Computed values

| compound | space group | functional | min. optical phonon freq. at Γ (imag. as negative) [cm⁻¹] |
|---|---|---|---|
| CuHg2InS4 | Cm | MACE-MPA-0 (machine-learned potential) | 27.17 |